Simulation summary

Q: What does DLPNO-CCSD(T)/CBS//B3LYP-D4 plus ωB97M-V/SMD solvation give for Si–Si bond cleavage in the silicon cluster model Si(SiH3)F2-SiH3 by two HF molecules in aqueous solution (associative mechanism, 3 additional explicit waters, preformed etchant complex at 1 mol/L) (remark: this method missed its lab check; the change with temperature is unreliable)?
A: The common logarithm of the transition-state theory (TST) rate per bond per second with 1 molar pre-associated etchant at 80 °C is -4.1.

Task: estimate the BEEF-vdW on rescaled rev-vdW-DF2 geometries result for P in place of one N atom 0.8 Å below the N-terminated ε-TaN(10-11) surface (remark: the same calculation in rev-vdW-DF2 missed its lab check on pure metals).
Answer: substitution energy (P taken from gaseous PH3 minus 3/2 H2, N returned to gaseous NH3 minus 3/2 H2) 0.04 eV and segregation energy relative to the equivalent site 4.8 Å below the surface (negative if this site is favored) -2.82 eV

Q: What does optB88-vdW//r2SCAN+rVV10 give for the reaction O-H* + Ru(cymene)(chd) → O-Ru(cymene)(chd·H)* (Ru(cymene)(chd) = (1,3-cyclohexadiene)(p-cymene)ruthenium) on β-Si3N4(0001) surface with OH and NH densities of 6.0 and 6.0 nm⁻², respectively (1.50 nm² surface unit cell) (remark: r2SCAN+rVV10 missed its lab check on barriers; a lower path may exist; the slab has a lower form)?
A: The barrier height measured from the adsorbed state is 1.41 eV and the energy of the transition state with respect to the separated reactants is 0.38 eV.

Q: What does transition-state theory on r2SCAN+rVV10 give for bis(cyclopentadienyl)ruthenium adsorbed on a full inhibitor layer of pyridine (bound by pyridine → C5H4N* + ½ H2; 4.5 per nm²) on pristine TiN(100) (1.78 nm² surface unit cell) (remark: not checked against measurements; with estimated vibrations)?
A: The Arrhenius activation energy for molecular desorption (250 °C) is 0.51 eV, the log₁₀ of the Arrhenius prefactor for desorption of the intact molecule, in s⁻¹, at 250 °C is 16.3, the common logarithm of k_des in s⁻¹ for the molecularly adsorbed species leaving intact at 150 °C is 10.2, the common logarithm of k_des in s⁻¹ for the molecularly adsorbed species leaving intact at 250 °C is 11.4 and the common logarithm of k_des in s⁻¹ for the molecularly adsorbed species leaving intact at 350 °C is 12.1.

Q: What does DFT-LDA give for anatase TiO2 with 1 Ca for Ti and 2 Ta for Ti in 8 formula units (lowest arrangement found, stress-free, space group P1, the ideal anatase cell's axes a ≤ b) (remark: not checked against measurements; includes local shifts around the defects)?
A: The mean polar off-centring of titanium along the a axis is 0.005 Å, the mean Ti polar displacement along the b axis is 0.020 Å and the average polar displacement of Ti along c is 0.078 Å.

Q: What does ωB97M-V//ωB97X-D3(BJ) give for the gas-phase ion-pair formation e⁻ + InMe(OH2) → InMe⁻ + H2O⁺ + e⁻ (remark: not checked against measurements)?
A: The minimum energy thermochemically required for the reaction at 0 K is 12.61 eV.

Q: What does r2SCAN meta-GGA give for an O atom (bonded to 1 In, 1 Ga and 1 Zn; 2.73 Å from the defect) at an O vacancy (charge +2; the missing O was bonded to 2 In and 1 Zn; nearest metals In at 2.0 Å, In at 2.1 Å, Zn at 2.8 Å, Zn at 3.5 Å and Ga at 3.6 Å) in amorphous InGaZnO4 (remark: such values missed their lab check; a learned potential made the glass; includes a lasting rearrangement of the glass; the sign means little, as η is near 1)?
A: The ¹⁷O quadrupole coupling constant (C_Q) is -3.34 MHz and the η_Q is 0.99.

Q: What does rev-vdW-DF2//r2SCAN+rVV10 give for the reaction Cl* + H* → HCl (ligand's removal by adsorbed hydrogen; following HCl → Cl* + H*) on unpassivated W(110) surface (surface cell area 1.13 nm²) (remark: not checked against measurements)?
A: The activation energy barrier (E_a) is 2.36 eV, the reverse activation barrier measured from the adsorbed final state is 0.01 eV and the overall barrier height, largest energy difference between any state and a later, higher one, counting desorption is 2.69 eV.

Task: estimate the CCSD(T)//PBE0-D3(BJ) result for the gas-phase reaction CH3CH(CH3)NCHCHNC(CH2)CH3 → CH3CHNCHCHNC(CH2)CH3 + CH3.
Answer: molar reaction enthalpy at 298 K 300.1 kJ/mol

Q: What does HSE06 on r2SCAN geometries give for an O atom (bonded to 2 In and 1 Ga; 3.28 Å from the defect) at an O vacancy (charge +2; the missing O was bonded to 2 In and 2 Zn; nearest metals Zn at 2.4 Å, In at 2.4 Å, In at 2.4 Å, Zn at 2.9 Å and Zn at 3.4 Å) in In-Ga-Zn oxide (amorphous, 1:1:4 metal atomic ratio) (remark: such values missed their lab check; a learned potential made the glass)?
A: The ¹⁷O quadrupole coupling constant (C_Q) is 4.85 MHz.

Task: estimate the rev-vdW-DF2 result for the reaction Cu(hfac)(vtms)* → Cu(hfac)* + vtms* on Al-terminated θ-CuAl2(001) precovered with 15.9 Al per nm² (1.83 nm² cell, hfac: hexafluoroacetylacetonate, vtms: vinyltrimethylsilane, SiC5H12) (remark: this method missed its lab check on clean surfaces' barriers; the surface itself rearranges; only an estimate, as no saddle converged; further bonds break past the saddle).
Answer: transition-state energy relative to the gas-phase reactant -2.59 eV

Q: What does r2SCAN+rVV10//rev-vdW-DF2 give for AlHCl2* → AlHCl* + Cl* on Ir(111) (remark: the same calculation in rev-vdW-DF2 missed its lab check; a bond is so stretched that an adsorbate may be little more than its pieces)?
A: The forward barrier E_a,fwd, referenced to the adsorbed reactant is 0.38 eV.

Q: What does rev-vdW-DF2//r2SCAN+rVV10 give for ZrCl4 adsorbed on Si(100)-(2×1) with one NH2 and one H per dimer, all NH2 on the same side of the row (associative (non-dissociative) adsorption at 0.85 nm⁻²) (remark: not checked against measurements)?
A: The binding energy to the surface (negative if bound) is -1.58 eV.

Task: estimate the transition-state theory on ωB97M-V//PBE0-D3(BJ) result for the gas-phase reaction Si(OH)(OtBu)3 → Si(OH)2(OtBu)2 + Me2C=CH2 (remark: not checked against measurements).
Answer: log10 k_uni (s⁻¹) in the high-pressure limit at 200 °C -11.9, log10 k_uni (s⁻¹) in the high-pressure limit at 300 °C -7.3 and log10 k_uni (s⁻¹) in the high-pressure limit at 400 °C -4.2

Task: estimate the r2SCAN + spin-orbit coupling result for C1 Lu5 Si3 [P6_3/mcm] (at the r2SCAN equilibrium geometry).
Answer: resistivity–mean free path product for transport along a, constant-λ approximation 46.6 ×10⁻¹⁶ Ω m², ρ₀λ product along c (constant mean free path approximation) 15.0 ×10⁻¹⁶ Ω m² and ratio λ/⟨σ⟩ of mean free path to direction-averaged conductivity (constant λ) 27.4 ×10⁻¹⁶ Ω m²

Task: estimate the r2SCAN on HSE06 geometries result for a missing aluminum atom in aluminum nitride (charge -2, spin 1/2, about Cs symmetry, nucleus: Al with 4 N at 1.86 to 1.90 Å, 1.88 Å from the atom with the most spin) (remark: the isotropic part lacks core polarization).
Answer: isotropic ²⁷Al HFCC -25.4 MHz and axial hyperfine coupling constant b of ²⁷Al with A∥ = a + 2b 0.97 MHz

Task: estimate the rev-vdW-DF2 result for the activated complex for carbon diffusion into the aluminum-terminated (100) face of RuAl (1.4 C/nm², most stable surface site ↔ most stable subsurface site within the top 2.15 Å).
Answer: maximal displacement magnitude among host atoms 1.26 Å and E_strain(host) 2.19 eV

Q: What does CCSD(T)//PBE0-D3(BJ) give for the gas-phase reaction GeCpCl3 → GeCpCl2 + Cl?
A: The bond-breaking enthalpy at 298 K is 385.6 kJ/mol.

Q: What does DFT-LDA give for layered hexagonal (held flat) GaN with Zn on 33.3% of the cation sites and Nb on 16.7% of the cation sites (stress-free, one quasi-random Ga24Zn16Nb8N48 cell) (remark: not checked against measurements)?
A: The a-axis lattice constant is 3.346 Å and the unit-cell edge c is 4.653 Å.

Task: estimate the optB88-vdW//rev-vdW-DF2 result for CH3NCH2(ads) → CH3NCH(ads) + H(ads) on CoSi(100) with mixed Co/Si termination (remark: not checked against measurements).
Answer: ΔE_rxn (species adsorbed separately) 0.32 eV

Q: What does PBEsol (partly with r2SCAN force constants) + T-matrix and Boltzmann transport give for a boron substitutional on silicon in 3C-silicon carbide (q = -1, without phonon-carrier scattering) (remark: the same calculation in r2SCAN missed its lab check on dopants that give free carriers; the defect's scattering is probably a little low)?
A: The lattice thermal conductivity κ_L (300 K, 1e17 defects/cm³) is 483 W m⁻¹ K⁻¹, the lattice thermal conductivity at 300 K for a defect concentration of 1 × 10¹⁸ cm⁻³ is 481 W m⁻¹ K⁻¹, the κ_L at 300 K with 1 × 10¹⁹ defects/cm³ is 469 W m⁻¹ K⁻¹, the κ_L at 300 K with 1 × 10²⁰ defects/cm³ is 392 W m⁻¹ K⁻¹ and the phonon heat conductivity for 1 × 10²¹ defects per cubic centimeter at 300 K is 228 W m⁻¹ K⁻¹.

Q: What does r2SCAN-D4//ωB97X-D3(BJ) give for the polar dissociation of an isolated InCl2(OCH2CF3) molecule to InCl(OCH2CF3)⁺ and Cl⁻ by electron impact (remark: not checked against measurements)?
A: The minimum energy thermochemically required for the reaction at 0 K is 7.85 eV.

Q: What does transition-state theory on r2SCAN+rVV10 give for methoxo(methyl)bis(methylcyclopentadienyl)hafnium adsorbed on a full inhibitor layer of acetylacetone (enol) (bound by Hacac + OH* → C5H7O2* + H2O; 3.3 per nm²), less one molecule per cell, on amorphous HfO2 with 6.7 OH/nm² (1.19 nm² supercell, gas pressure 10 Pa) (remark: not checked against measurements; one patch of a glass that a learned potential made; with estimated vibrations)?
A: The log10 θ_eq of the intact molecule at 250 °C, neglecting reactions is -7.5.

Q: What does DD-r2SCAN give for a platinum substitutional on gallium in gallium nitride (spin magnetic moments of 1 and 2 μB in charge states +2 and +1, respectively) (remark: such values missed their lab check)?
A: The PL FWHM (0 K, electron capture, initial charge +2) is 0.36 eV.